Simulation summary

- BiSbS3 (space group Cm), isolated sheet, 2 layers: PBE+D4 (remark: doubtful) electron affinity 5.28 eV
- Zn5SeTe4 (space group R3m), (11-20) surface, 6.4 Å film: r2SCAN electron affinity 3.55 eV
- Ba2PtH6 (space group Cmce), (110) surface, 8.2 Å film: HSE06 electron affinity 1.40 eV
- theta-Al2O3, (100) facet, 11.6 Å film: HSE06+D3(BJ) electron affinity 2.24 eV; vs measured: Al2O3 (phase not stated): electron affinity = 1.92 eV
- ScInO3 (space group C2/m), (100) surface, 17.3 Å film: PBEsol electron affinity 4.42 eV
- SnGeS2, sheet: r²SCAN+rVV10 electron affinity 3.81 eV
- ordered Cd0.5Hg0.5Te (space group P3m1), (11-20) facet, 9.2 Å film: PBEsol+D3(BJ) electron affinity 4.13 eV
- BeCd2SSe2 (space group Imm2), (010) facet, 12.3 Å film: PBEsol electron affinity 4.14 eV
- wurtzite MgSe (space group P6_3mc), (10-10) facet, 11.0 Å film: PBE+D3(BJ) electron affinity 3.54 eV
- Mg2AsCl (space group R3m), (11-20) facet, 8.7 Å film: RPBE electron affinity 4.19 eV
- 4H-SiC (space group P6_3mc), (10-10) facet, 8.0 Å film, hydrogen-capped: HSE06@PBE electron affinity 1.87 eV
- YInAl2N4 (space group R3m), (11-20) facet, 4.7 Å film: PBE electron affinity 3.11 eV